Formula & Space group & Theory & Remark & Result \\
\hline
magnesium zirconium nitride MgZrN2 & I4_1/amd & AM05 & - & V/N 11 Å3/atom \\
BaAg2SnTe4 & I222 & HISS & without LO-TO splitting & highest-frequency Γ mode without LO–TO splitting 198 1/cm \\